Calculated properties

tetragonal LaIr<sub>4</sub>In<sub>2</sub>Ge<sub>4</sub> (I-42m) | r2SCAN | cell volume per atom: 19.2 A^3/atom
rhombohedral CuMg<sub>2</sub>Co<sub>3</sub>O<sub>8</sub> (R3m) | r2SCAN+U | conduction-band effective mass parallel to the ab plane: 6.3 mₑ | effective electron mass in the c direction: 13 mₑ
monoclinic HfTi<sub>2</sub>NiPd<sub>3</sub>As<sub>4</sub> (Pm) | r2SCAN | Hf 5d PDOS per atom integrated over occupied states: 3.2 | mean energy of the filled hafnium 5d states measured from the Fermi level: -3.31 eV | Ti 3d PDOS per atom integrated over occupied states: 2.9 | mean energy of the filled titanium 3d states measured from the Fermi level: -2.24 eV | Ni 3d PDOS per atom integrated over occupied states: 8.9 | mean energy of the filled nickel 3d states measured from the Fermi level: -2.09 eV
tetragonal MnInBr<sub>2</sub>F (P4/mmm) | r2SCAN+U+rVV10 | hole effective mass in the ab plane: 0.36 mₑ | effective hole mass along the crystallographic c axis: 0.43 mₑ
Nb4CoSi (P4/mcc) | r2SCAN | density of states at the Fermi energy: 0.87 per eV per atom
rhombohedral NiAu<sub>6</sub>Zn<sub>12</sub> (R-3m) | r2SCAN | average QTAIM atomic volume of Ni: 11.3 Å³ | average QTAIM atomic volume of Au: 21.2 Å³ | average QTAIM atomic volume of Zn: 13.4 Å³
orthorhombic Na<sub>2</sub>CoGeO<sub>4</sub> (Pmn2<sub>1</sub>) | r2SCAN+U | band gap pressure coefficient: 21.4 meV/GPa | calculated band gap volume deformation potential: -1.69 eV | calculated a<sub>V</sub> (lowest direct gap): -1.69 eV | d ln μ/d ln V of the magnetic moment μ: 0.03 | inverse volume compressibility: 79.2 GPa
tetragonal CaZnAl<sub>3</sub> (I4mm) | r2SCAN | ratio of absorption cross-section to particle volume for a small sphere suspended in water at wavelengths of 400 to 700 nm: 9.0 μm²/μm³ | ratio of absorption cross-section to particle volume for a small sphere suspended in water at wavelengths of 700 to 1350 nm: 4.9 μm²/μm³
trigonal PbMgCoF<sub>6</sub> (P-31c) | r2SCAN+U | Co-projected spin moment magnitude from a calculation with spin-orbit coupling: 2.65 μB | net spin magnetisation including spin-orbit coupling: 3.00 μB per formula unit
Ti5GaAl4 (P4/mmm) | r2SCAN | Al 3p PDOS per atom integrated over occupied states: 2.4 | mean energy of the filled aluminum 3p states measured from the Fermi level: -2.98 eV
tetragonal Y<sub>2</sub>Ni<sub>3</sub>PtGe<sub>4</sub> (P-4m2) | r2SCAN | DOS at the Fermi level (SOC included): 0.42 per eV per atom
Sr2Ni(SeO3)3 (P-1) | r2SCAN+U shifted to the HSE06 gap | long-wavelength refractive index: 1.83 | ε<sub>∞</sub>: 3.34 | refractive index at a wavelength of 589 nm: 1.86 | static electronic birefringence: 0.047 | birefringence value (Δn) at λ = 589 nm: 0.049 | constringence: 38
tetragonal Ca<sub>3</sub>InSn<sub>2</sub> (P4/mmm) | r2SCAN | In 5s PDOS per atom integrated over occupied states: 1.6 | mean energy of the filled indium 5s states measured from the Fermi level: -5.33 eV | In 5p PDOS per atom integrated over occupied states: 2.6 | mean energy of the filled indium 5p states measured from the Fermi level: -1.75 eV | Sn 5s PDOS per atom integrated over occupied states: 1.8 | mean energy of the filled tin 5s states measured from the Fermi level: -7.25 eV
rhombohedral FrReF<sub>6</sub> (R-3m) | r2SCAN shifted to the HSE06 gap | refractive index perpendicular to the c axis at 589 nm: 1.45 | refractive index at 589 nm for light polarized along c: 1.48
RbCuCoBr5 (C2/c) | r2SCAN+U+rVV10 | average QTAIM atomic volume of Rb: 27.9 Å³ | average QTAIM atomic volume of Cu: 12.5 Å³ | average QTAIM atomic volume of Co: 13.9 Å³ | average QTAIM atomic volume of Br: 36.5 Å³
monoclinic K<sub>3</sub>Mg<sub>2</sub>NpS<sub>6</sub> (C2/m) | r2SCAN | total magnetic moment per atom: 0.00 μ_B/atom
orthorhombic PbYCuO<sub>3</sub> (Cmcm) | r2SCAN shifted to the HSE06 gap | direct optical absorption onset E<sub>onset</sub> at 1 μm⁻¹: 3.28 eV | calculated onset–gap separation (E<sub>onset</sub> − E<sub>gap</sub>): 0.33 eV | direct optical absorption onset E<sub>onset</sub> at 10 μm⁻¹: 3.52 eV | direct contribution to the absorption coefficient at 589 nm: 0.00 per μm | ideal solar conversion efficiency of a 0.5 micron thick PV cell without phonon-assisted absorption: 2.1 %
triclinic C<sub>24</sub>H<sub>30</sub>Cl<sub>4</sub>N<sub>4</sub>O<sub>2</sub> (P-1) | r2SCAN+rVV10 shifted to the HSE06 gap | index of refraction at 52° to the b-axis for a wavelength of 589 nm: 1.57 | RI at 589 nm (vibration direction 41° from a): 1.86 | refractive index at 48° from [001] at a wavelength of 589 nm: 1.99
orthorhombic La<sub>5</sub>Cu<sub>6</sub>O<sub>4</sub>S<sub>7</sub> (Imma) | r2SCAN | average QTAIM charge of La: 2.03 e | average QTAIM charge of Cu: 0.45 e | average QTAIM charge of O: -1.34 e | average QTAIM charge of S: -1.07 e
K4WO5 (P-1) | r2SCAN | m<sub>e</sub>* (21° from a*): 0.84 mₑ | m<sub>e</sub>* (15° from [1−10]): 0.94 mₑ | effective electron mass at 13° to the c direction: 1.5 mₑ
trigonal RbKNbF<sub>6</sub> (P-31c) | r2SCAN shifted to the HSE06 gap | refractive index perpendicular to the c axis at 589 nm: 1.45 | refractive index at 589 nm for light polarized along c: 1.43
orthorhombic CsPbNpO<sub>6</sub> (Imma) | r2SCAN | zz component of the Np electric-field-gradient tensor in its principal axis system: -38.7 ×10²¹ V/m² | asymmetry parameter of the electric field gradient at Np: 0.22
rhombohedral Rb<sub>2</sub>Ag<sub>2</sub>MgCl<sub>6</sub> (R-3m) | r2SCAN+rVV10 | conduction-band effective mass parallel to the ab plane: 0.33 mₑ | effective electron mass in the c direction: 0.63 mₑ
orthorhombic MgMnO(AsO<sub>4</sub>) (P2<sub>1</sub>2<sub>1</sub>2<sub>1</sub>) | r2SCAN+U | electron effective mass m<sub>n</sub>* (density of states): 1.2 mₑ | 300 K effective density of conduction-band states N<sub>C</sub>: 3.2e+19 per cm³ | gap to the next-higher conduction band in the same spin channel: 0.00 eV | energy distance to the bottom of the conduction band of opposite spin: 1.55 eV | hole effective mass: 1.7 mₑ | m*<sub>DOS</sub>,h: 1.0 mₑ